DFT results

* ordered CaS0.5Se0.5 (P-6m2): MACE-MPA-0 (machine-learned potential) (remark: without LO-TO splitting) highest phonon wavenumber at q = 0 (without LO–TO splitting) 203 cm^-1
* ZrSi7C8 (P3m1): PET-OMAD-S (machine-learned potential) (remark: without LO-TO splitting) highest phonon wavenumber at q = 0 (without LO–TO splitting) 897 cm^-1
* MoSTe (R3m), +2% axial strain in the [1-100] direction: rVV10 (remark: without LO-TO splitting) highest phonon wavenumber at q = 0 (without LO–TO splitting) 386 cm^-1
* TaHfO4 (P-4m2): MACE-MPA-0 (machine-learned potential) (remark: without LO-TO splitting) highest phonon wavenumber at q = 0 (without LO–TO splitting) 622 cm^-1
* ordered Sn0.5Ge0.5 (P63mc), -2.4% axial strain in the [0001] direction: DFT-PBEsol (remark: without LO-TO splitting) highest phonon wavenumber at q = 0 (without LO–TO splitting) 233 cm^-1
* LiSbSe2 (Cm): PET-MAD-S 1.6 (machine-learned potential) (remark: without LO-TO splitting) highest phonon wavenumber at q = 0 (without LO–TO splitting) 242 cm^-1
* α-LiAlO2 (R-3m), +1% biaxial strain in the (0001) plane: WC (remark: without LO-TO splitting) highest phonon wavenumber at q = 0 (without LO–TO splitting) 711 cm^-1
* ordered Cd0.5Zn0.5Se0.5Te0.5 (R3m): MACE-MPA-0+D3(BJ) (machine-learned potential) (remark: without LO-TO splitting) highest phonon wavenumber at q = 0 (without LO–TO splitting) 177 cm^-1
* InBi (P4/nmm), -1.2% uniaxial strain along [001]: PBE+D3(BJ) (remark: doubtful: the pseudopotential, basis or grid may have caused an error; without LO-TO splitting) highest phonon wavenumber at q = 0 (without LO–TO splitting) 125 cm^-1
* ordered Ba0.25Ca1.75ZnS3 (Pm): PET-OMat-S (machine-learned potential) (remark: without LO-TO splitting) highest phonon wavenumber at q = 0 (without LO–TO splitting) 339 cm^-1
* titanium disulfide (TiS2) (P-3m1): PBE+D3(BJ) (remark: without LO-TO splitting) highest phonon wavenumber at q = 0 (without LO–TO splitting) 384 cm^-1
* Cr2YB6 (Immm): DFT-PBEsol (remark: without LO-TO splitting) highest phonon wavenumber at q = 0 (without LO–TO splitting) 928 cm^-1